SnAu (110) surface [Pm-3m], 12.3 Å slab by r²SCAN → specific surface energy 0.39 J/m2
Zr2Ni3CuGa2 (11-20) surface [P3m1], 4.1 Å slab by HSE (remark: doubtful: it includes the strain energy of another functional's geometry) → specific surface energy 1.90 J/m2